1. Zr4TiAgIn2 (space group I4/mcm): DFT (r2SCAN) (remark: the magnetic order is undecided) total magnetic moment per atom 0.53 μB/atom
2. NbNi4IrCuTe2 (space group C2/m): DFT (r2SCAN) total magnetic moment per atom 0.00 μB/atom
3. Rh15IrB16O48 (space group R-3, No. 148): B3LYP total magnetic moment per atom 0.00 μB/atom
4. AlAuMnO4 (space group P2/c, No. 13): r2SCAN+U (remark: the magnetic order is undecided) total magnetic moment per atom 0.43 μB/atom
5. DyCu31O48 (space group R3): r2SCAN+U (remark: 4f moments left out) total magnetic moment per atom 0.03 μB/atom
6. Al2Ga2MnRe3Si4 (space group P4mm, No. 99): DFT (r2SCAN) total magnetic moment per atom 0.00 μB/atom
7. La7Ti8Sb8O45(TeO3) (space group P1): hybrid DFT (HSE06) (remark: the magnetic order is undecided) total magnetic moment per atom 0.01 μB/atom
8. RhTaTe2 (space group Pmna, No. 53): rev-vdW-DF2 total magnetic moment per atom 0.00 μB/atom